Calculated properties

crystal & space group & theory & μ_spin(Hf) [μB] & μ_spin(Mn) [μB] \\
\hline
C14 HfMn2 & P63/mmc & GGA-PBEsol & 0.00 & 0.06 \\